First-principles data

compound, symmetry, case, functional, remark, result
NbTa6, R-3, -, r²SCAN+SOC, -, electronic density of states near the Fermi level (within about 0.2 eV) 1.369 states/eV per atom
WYO4, Cmmm, -, r²SCAN-L, "doubtful: a missing or small moment may come from starting with too little spin, or none", electronic density of states near the Fermi level (within about 0.2 eV) 0.431 states/eV per atom
SrPdCuGe2, I-4m2, at 16 GPa, r²SCAN, -, electronic density of states near the Fermi level (within about 0.2 eV) 0.414 states/eV per atom
W3V5, Cmmm, constrained to the Ta5W3 lattice, HSEsol, -, electronic density of states near the Fermi level (within about 0.2 eV) 1.175 states/eV per atom
AgPtHf, I4mm, -, OFR2, -, electronic density of states near the Fermi level (within about 0.2 eV) 0.333 states/eV per atom; mean Fermi speed 5.819 10⁵ m/s
W3Ti2, R-3m, -, OFR2, -, electronic density of states near the Fermi level (within about 0.2 eV) 1.135 states/eV per atom
Rh3ScB2, P6/mmm, constrained to the YRh3B2 lattice, SOGGA, -, electronic density of states near the Fermi level (within about 0.2 eV) 0.406 states/eV per atom
δ-Pd2Al3, P-3m1, -, LDA, -, electronic density of states near the Fermi level (within about 0.2 eV) 0.227 states/eV per atom
Zn2HfSb, I-4m2, -, r²SCAN, -, "electronic density of states near the Fermi level (within about 0.2 eV) 0.327 states/eV per atom; mean Fermi speed 5.965 10⁵ m/s; Drude plasma energy ħω_p averaged over directions 4.551 eV; ħω_p,ab 4.928 eV; Drude plasma energy ħω_p along the c axis 3.682 eV; ρ0λ averaged over transport directions 16.85 10⁻¹⁶ Ω m²"
CuCd2Ti6, Fmmm, -, r²SCAN-L, -, electronic density of states near the Fermi level (within about 0.2 eV) 0.816 states/eV per atom
CdAu3Y4, P4/mmm, -, AM05, -, electronic density of states near the Fermi level (within about 0.2 eV) 0.706 states/eV per atom
Zn2PdBa, R-3m, +3.6% (0001) biaxial strain, r²SCAN, -, electronic density of states near the Fermi level (within about 0.2 eV) 0.506 states/eV per atom; mean Fermi speed 5.625 10⁵ m/s; strain energy 26.82 meV atom⁻¹; mean biaxial stress (tension positive) 4.649 GPa
PbSiGe2, C2/m, -, AM05, -, electronic density of states near the Fermi level (within about 0.2 eV) 0.082 states/eV per atom
ZnV3, P4/mmm, -, BEEF-vdW, -, electronic density of states near the Fermi level (within about 0.2 eV) 0.980 states/eV per atom; mean Fermi speed 2.564 10⁵ m/s
LiAlGe, F-43m, on the lattice of LiAlSi, LDA, -, electronic density of states near the Fermi level (within about 0.2 eV) 0.032 states/eV per atom
VN, P-62m, constrained to the TiN lattice, r²SCAN, -, electronic density of states near the Fermi level (within about 0.2 eV) 0.355 states/eV per atom